First-principles data

Within PET-OMAD-S (machine-learned potential), wurtzite AlN (P63mc) is found to have a lattice thermal conductivity at 300 K, averaged over x, y and z of 309.0 W m-1 K-1, a κL (⊥ c, 300 K) of 316.6 W m-1 K-1, a c-axis lattice thermal conductivity at 300 K of 293.9 W m-1 K-1 and an average lattice thermal conductivity of the isotopically pure crystal at 300 K of 309.4 W m-1 K-1. In the lab, AlN (P63mc) shows a thermal conductivity of 180 W/(m K) (wurtzite, ceramic), a thermal conductivity of 170 W/(m K) (packaging material) and a thermal conductivity of 2.5 W/(cm K) (wurtzite, single crystal, 300 K). Within r2SCAN, S4SeTeZn6 (Cm) is found to have a formation energy from the elements of -0.87 eV atom⁻¹. Al2PAs (Pmc21) (at 2 GPa) was studied in PET-MAD-S 1.6 (machine-learned potential), where its lattice thermal conductivity at 300 K, averaged over x, y and z equals 55.45 W m-1 K-1 and its average lattice thermal conductivity of the isotopically pure crystal at 300 K equals 55.45 W m-1 K-1. Within r2SCAN+rVV10, 2H-tungsten telluride (biaxially strained by +0.8% in the (0001) plane) is found to have an a of 3.567 Å, a c-axis length of 14.16 Å, a crystallographic density Dx of 9.345 g/cm³, a mean NN distance of 2.728 Å, a shortest W–neighbor distance in the first coordination shell of 2.728 Å and a longest W bond length in the first coordination shell of 2.728 Å. In experiments on unstrained WTe2 (orthorhombic, Pmn21), the density is 9.43 g/cm³ (298 K). Ag2Pd2SnSb (P4mm) was studied in HSE06, where its calculated band gap equals 0.00 eV. α-germanium monoselenide (Pnma) was studied in r2SCAN+rVV10, where its lowest ω_opt(Γ) (< 0 if imaginary) equals 34.32 cm^-1. Within HSE06, the cesium mercury sulfide Cs2HgS2 (I4/mmm) is found to have a crystallographic density Dx of 3.991 g/cm³, a mean NN distance of 2.782 Å, an a of 5.095 Å, a c-axis length of 17.00 Å and a mean Cs-site bond distance (CN = 5) of 3.597 Å. Within LDA+U, Hg2SSe3Zn2 (R3m) is found to have an average volume per atom of 23.7 Å³ per atom.